First-principles data

PET-OMAD-S (machine-learned potential) run on PtCu3 (Pm-3m) finished: volume = 12 Å^3/atom
PBEsol run on dhcp Al(0001) surface, 4.7-Å-thick slab (remark: doubtful) finished: DOS within ~0.2 eV of EF = 0.601 states/eV per atom
MACE-MPA-0 (machine-learned potential) run on orthorhombic CoCuO4 (Cmmm) finished: volume = 10 Å^3/atom
PBEsol run on monoclinic Ga5P3As2 (Cm), neutral missing As atom (V(As)) (site 2 of 2), relative to the pure elements, supercell of 30 atoms (remark: doubtful) finished: defect formation enthalpy ΔHf = 2.7 eV